Computed values

DFT-r2SCAN predicts that a nearest-neighbor O_{S}–O_{S} pair in 2H-MoS₂ (space group P6₃/mmc) (2H polytype, at the measured lattice, charge 0, D3h symmetry, local vibrational mode: the 2nd highest of 4, shared by the defect's O and O) has an isotope shift of the harmonic wavenumber (¹⁸O in place of ¹⁶O at both of the defect's O) of -18.7 cm-1.
DFT-r2SCAN gives a nearest-neighbor C_{As}–V_{As} pair in ZB GaAs (charge +2, Cs symmetry, local vibrational mode: the highest of 3, mainly a stretch of Ga-C) an isotope shift of the harmonic wavenumber (¹³C in place of ¹²C at the defect's C) of -22.9 cm-1.
DFT-r2SCAN gives a nearest-neighbor O_{As}–Hᵢ pair in zinc blende AlAs (space group F4̄3m) (charge +2, Cs symmetry, local vibrational mode: the 4th highest of 7) an isotope shift of the harmonic wavenumber (D in place of the defect's H) of -6.5 cm-1, a harmonic H/D wavenumber ratio (D in place of the defect's H) of 1.014 and an isotope shift of the harmonic wavenumber (¹⁸O in place of ¹⁶O at the defect's O) of -18.0 cm-1.
DFT-r2SCAN gives a nearest-neighbor B_{Si}–O_{C} pair in 3C-SiC (space group F4̄3m) (3C polytype, charge +1, C3v symmetry, local vibrational mode: the only one, mostly of atoms other than the defect's B and O, 2-fold degenerate, in a phonon gap) (remark: its lab check passed, but had no case like this) an isotope shift of the harmonic wavenumber (¹⁰B in place of ¹¹B at the defect's B) of 1.7 cm-1.
DFT-r2SCAN gives B on Ga's site next to Li on Ga's site in wurtzite GaN (space group P63mc) (charge -2, C1 symmetry, local vibrational mode: the 5th highest of 8 found about its light atoms, mainly a stretch of N-B, in a phonon gap) (remark: its lab check passed, but had no case like this; further local modes may be missing) an isotope shift of the harmonic wavenumber (¹⁰B in place of ¹¹B at the defect's B) of 7.9 cm-1 and an isotope shift of the harmonic wavenumber (¹⁵N in place of ¹⁴N at an N 1.72 Å from the defect's B) of -4.0 cm-1.
DFT-r2SCAN predicts that a nearest-neighbor Hf_{Ge}–P_{Ge} pair in quartz-type GeO₂ (charge +1, C1 symmetry, local vibrational mode: the 3rd highest of 9, mainly a stretch of O-P) (remark: its lab check passed, but had no case like this) has an isotope shift of the harmonic wavenumber (¹⁸O in place of ¹⁶O at an O 1.55 Å from the defect's P) of -15.2 cm-1.
DFT-r2SCAN predicts that a nearest-neighbor La_{Hf}–Hᵢ pair in m-HfO₂ (charge 0, C1 symmetry, local vibrational mode: the highest of 2, mainly a stretch of O-H) has an isotope shift of the harmonic wavenumber (D in place of the defect's H) of -956.1 cm-1, a harmonic H/D wavenumber ratio (D in place of the defect's H) of 1.375 and an isotope shift of the harmonic wavenumber (¹⁸O in place of ¹⁶O at an O 0.98 Å from the defect's H) of -11.0 cm-1.
DFT-r2SCAN gives a nearest-neighbor N_{P}–Hᵢ pair in 3C-GaP (charge +1, C3v symmetry, local vibrational mode: the 3rd highest of 4, 2-fold degenerate) an isotope shift of the harmonic wavenumber (D in place of the defect's H) of -21.8 cm-1, a harmonic H/D wavenumber ratio (D in place of the defect's H) of 1.050 and an isotope shift of the harmonic wavenumber (¹⁵N in place of ¹⁴N at the defect's N) of -12.5 cm-1.